Within HSE06 hybrid DFT, H at an interstitial site (H(i)) in Na4CdU3N8 in #166 is found to have a (+/0) level relative to the valence band maximum of 0.70 eV and a (+/0) level's depth below the conduction band minimum of 1.57 eV.
Within HSE06 hybrid DFT, H at an interstitial site (H(i)) in Sr2YAlTe5 in #36 is found to have a (+/-) level relative to the valence band maximum of 0.82 eV and a (+/-) level's depth below the conduction band minimum of 0.94 eV.
Within HSE06 hybrid DFT, Gd on Zn's site in Zn2SnSiP4 in I-4 (site 2c at 0 0.5 0.25) (remark: further charges may be stable; 4f levels left out) is found to have a (+/-) level relative to the valence band maximum of 1.84 eV and a (+/-) level's depth below the conduction band minimum of 0.11 eV.
A Dy dopant on a Mg site (Dy(Mg)) in MgSeO4 in #62 was studied in HSE06 hybrid DFT (remark: further charges may be stable; 4f levels left out), where its (+/-) level relative to the valence band maximum equals 4.48 eV and its (+/-) level's depth below the conduction band minimum equals 1.15 eV.
Within HSE06 hybrid DFT, a Se vacancy (V(Se)) in Ag2HgSiSe2S2 in #42 (remark: further charges may be stable) is found to have a (2+/0) level relative to the valence band maximum of 0.43 eV and a (2+/0) level's depth below the conduction band minimum of 0.63 eV.
A S vacancy (V(S)) in MgS in #160 (3a position with (x, y, z) = (0, 0, 0.31)) was studied in HSE06 hybrid DFT (remark: further charges may be stable), where its (2+/0) level relative to the valence band maximum equals 2.45 eV, its (2+/0) level's depth below the conduction band minimum equals 2.08 eV, its (0/-) level relative to the valence band maximum equals 4.47 eV and its (0/-) level's depth below the conduction band minimum equals 0.06 eV.
A Zn dopant on a Li site (Zn(Li)) in rock-salt LiH was studied in HSE06 hybrid DFT (remark: further charges may be stable), where its (+/-) level relative to the valence band maximum equals 3.89 eV and its (+/-) level's depth below the conduction band minimum equals 0.08 eV.
Within HSE06 hybrid DFT, a Sr dopant on a Cs site (Sr(Cs)) in Cs3IO5 in #63 (Wyckoff position 8e at (0.27, 0, 0)) is found to have a (+/0) level relative to the valence band maximum of 2.89 eV, a (+/0) level's depth below the conduction band minimum of 1.09 eV, a (0/-) level relative to the valence band maximum of 3.11 eV and a (0/-) level's depth below the conduction band minimum of 0.87 eV.